Computed values

orthorhombic NiGe (Pnma), (010) surface, 5.2 Å film by DFT (LDA) (remark: doubtful: it includes the strain energy of another functional's geometry) => specific surface energy 1.8 J/m^2
CuPt-ordered As2GaIn, (11-20) face, slab thickness = 6.3 Å by MACE-MPA-0 (machine-learned potential) => specific surface energy 0.5 J/m^2
MnP-type platinum monogermanide, (1 0 0) face, slab thickness = 11.5 Å by rev-vdW-DF2 (remark: doubtful: it includes the strain energy of another functional's geometry) => specific surface energy 1.5 J/m^2
Al2B3As5 (R3m), (11-20) surface, 3.6 Å film by PBE+D3(BJ) (remark: doubtful: it includes the strain energy of another functional's geometry) => specific surface energy 0.8 J/m^2
CsCl-type MgRh (Pm-3m), neutral rhodium vacancy (V_Rh), magnesium-rich, 32 atoms/cell by DFT (LDA) (remark: doubtful: it includes the strain energy of another functional's geometry) => E_f 0.4 eV
C2N3Zr5 (C2/m) by DFT-PBE => density of states within about 0.2 eV of the Fermi energy 0.272 states/eV per atom
CoGeNiSi (P21), (1 0 0) face, slab thickness = 4.5 Å by DFT-PBEsol => density of states within about 0.2 eV of the Fermi energy 0.721 states/eV per atom
t-zirconia, substitutional yttrium on the zirconium site (Y_Zr), 1 of 8 replaced by PBE0 (remark: doubtful: the moment doesn't fit the electron count, so bands are partly filled on this k-mesh) => computed energy gap between occupied and unoccupied states 0.000 eV, total spin moment ms of the cell 0.502 μB, maximum site-projected spin moment 0.043 μB
B33 ZrNi (Cmcm), (010) surface, 9.9 Å film by MACE-MPA-0 (machine-learned potential) => specific surface energy 1.4 J/m^2
Se4SnTi (P3m1), substitutional antimony on the selenium site (Sb_Se) (site 3 of 4), 1 of 16 replaced by PBE+D3(BJ) (remark: doubtful) => energy of substitution 1.5 eV
silicon carbide (P63/mmc), (10-10) face, slab thickness = 5.0 Å by DFT-PBEsol (remark: doubtful: the gap is so narrow that the bands may be crossed or inverted) => computed bandgap energy 0.1 eV; vs experimental value: bulk SiC (2H): band gap = 3.33 eV (low temperature)
FeNiPd (Imm2), (0 1 0) face, slab thickness = 8.8 Å by DFT-PBEsol => E_vac − EF 4.7 eV
Fe2Mn (P-3m1) by DFT-PBEsol => magnetic moment per atom 1.7 μB/atom
β-NOTa, (0 0 1) face, slab thickness = 5.1 Å by DFT (LDA) => CBM depth below vacuum 5.3 eV
wurtzite mercury telluride, (10-10) face, slab thickness = 12.0 Å by DFT-r2SCAN => specific surface energy 0.1 J/m^2
PtS7SeSn3 (R3m), substitutional arsenic on the selenium site (As_Se), 1 of 4 replaced by DFT-PBE => total spin moment ms of the cell 0.999 μB, maximum site-projected spin moment 0.479 μB
AlAs4B3 (P-43m) by MACE-MPA-0 (machine-learned potential) => energy relative to the composition-weighted average of BAs and AlAs in their F-43m forms 217.8 meV atom⁻¹
Hf2O8TiZr (P-42m) by DFT-PBEsol => heat of formation -3.5 eV atom⁻¹
tetragonal BaFe2As2 (I4/mmm) by MACE-MPA-0 (machine-learned potential) => heat of formation -0.5 eV atom⁻¹
barium hexaboride (R-3m), neutral boron vacancy (V_B), biaxially strained by +3% in the (111) plane, cell of 28 atoms by revPBE (remark: doubtful) => total spin moment ms of the cell 0.185 μB, maximum site-projected spin moment 0.068 μB
GeO4Sn (Cmmm) by DFT-PBEsol => heat of formation -1.7 eV atom⁻¹
thallium monoselenide (P63/mmc), (10-10) face, slab thickness = 4.5 Å by PBE+D3(BJ) => E_vac − EF 5.3 eV
lead bromide (P63mc) by rVV10 => reciprocal of the direction-averaged inverse hole effective mass 0.752 m₀
Cl2P2TiZr (Pm) by rVV10 (remark: without LO-TO splitting) => highest Γ-point phonon frequency 366 cm^-1
manganese(II) metaphosphate (P-31m), substitutional nitrogen on the oxygen site (N_O), 1 of 18 replaced by DFT-PBEsol => total spin moment ms of the cell 14 μB, maximum site-projected spin moment 4.454 μB
L21 AlNbRu2, (1 1 0) face, slab thickness = 6.5 Å by optB88-vdW (remark: doubtful: it includes the strain energy of another functional's geometry) => specific surface energy 2.6 J/m^2
vulcanite (copper monotelluride) (Pmmn), ultrathin sheet, layer count 3 by DFT (LDA) => computed bandgap energy 0.0 eV
HgZnSe2 (P63mc), (10-10) surface, 3.7 Å film by DFT-PBE => ionization potential (IP) 5.5 eV
strontium fluoride (I4/mmm), neutral strontium self-interstitial (Sr_i), biaxially strained by -2.25% in the (001) plane, cell of 24 atoms by DFT-PBEsol => largest atomic shift in the host crystal 0.311 angstrom
HfTiSe4 (C2/m) by DFT-r2SCAN (remark: doubtful: it includes the strain energy of another functional's geometry) => heat of formation -1.4 eV atom⁻¹
AsNi2P (P-6m2), (11-20) face, slab thickness = 8.7 Å by rVV10 (remark: doubtful: it includes the strain energy of another functional's geometry) => specific surface energy 1.1 J/m^2
MoSe4Te4W3 (Cm) by PET-OMat-S+D3(BJ) (machine-learned potential) => incompressibility 52 GPa